First-principles data

We ran r2SCAN+rVV10 on triclinic C14H14CdO8 (P-1) and found that its elastic constant (C45) is -1.0 GPa, its elastic constant (C46) is -0.3 GPa and its elastic constant (C56) is -7.6 GPa. When Ag2ScInO4 (P-3m1) is calculated with r²SCAN, the mean electron effective mass is 0.42 m_e. We ran r²SCAN on Sr3Ca3Ga4 (Amm2) and found that its plasma frequency is 2.56 eV, its rms Fermi velocity is 3.10 ×10⁵ m/s, its resistivity times mean free path is 25.3 ×10⁻¹⁶ Ω m², its lowest plasma frequency is 2.09 eV, its highest plasma frequency is 2.94 eV and its resistivity times mean free path along best axis is 21.1 ×10⁻¹⁶ Ω m². We ran r2SCAN+rVV10 on triclinic BaSbSe2F (P-1) and found that its electron mass within layers is 0.35 m_e, its electron density of states mass is 1.1 m_e, its effective density of conduction states at 300 K is 2.7e+19 per cm³, its distance to the next conduction band is 0.32 eV, its hole mass is 2.9 m_e and its hole mass within layers is 2.0 m_e.